{"formula": "Cu2HgGeSeS3", "sg": "Cm", "case": "F on Se's site", "xc": "HSE06 hybrid DFT", "transition level above valence band (+1/0) [eV]": 0.94, "transition level below conduction band (+1/0) [eV]": 0.00}
{"formula": "wurtzite BeSe", "sg": "P6_3mc", "case": "F dopant on a Se site", "xc": "r2SCAN with HSE06 band edges", "transition level above valence band (+1/0) [eV]": 2.74, "transition level below conduction band (+1/0) [eV]": 1.38, "transition level above valence band (0/-1) [eV]": 2.82, "transition level below conduction band (0/-1) [eV]": 1.30}